First-principles data

compound  method  remark  result
film of Fm-3m NiSi2(110) on Fm-3m ThP(100)  r2SCAN+rVV10  -  work of separation 1.68 J/m²; shortest distance across 2.63 Å; contact potential 1.85 eV
film of P63/mmc Zr(10-10) on P63mc BeO(10-10)  r2SCAN+rVV10  this method failed a lab check: work of separation  work of separation 1.38 J/m²
film of Cmce P(010) on Fm-3m RbI(110)  r2SCAN+rVV10  -  work of separation 0.244 J/m²; shortest distance across 3.57 Å; interface dipole 0.287 eV
film of Fm-3m HfN(100) on Im-3m Mo(100)  r2SCAN+rVV10  -  work of separation 5.98 J/m²; shortest distance across 2.21 Å; contact potential -1.69 eV
film of Pnma PtSi(101) on Pm-3m HoMg(110)  r2SCAN+rVV10  -  work of separation 3.49 J/m²; shortest distance across 2.63 Å; contact potential 1.28 eV
film of P63/mmc Zr(0001) on I-42d AgInSe2(110)  r2SCAN+rVV10  this method failed a lab check: work of separation  work of separation 2.44 J/m²
film of Pnma MoO3(100) on P-3m1 La2O2Se(0001)  r2SCAN+rVV10  -  work of separation 0.490 J/m²; shortest distance across 2.72 Å; interface dipole 1.44 eV
film of I4/mmm Tb2O2Te(101) on P42/mnm TiO2(110)  r2SCAN+rVV10  -  work of separation 0.994 J/m²; shortest distance across 2.30 Å; interface dipole -1.78 eV